Simulation summary

LiSc4Al3 (P4/mmm) / r2SCAN meta-GGA / net magnetization 0.00 μ_B/atom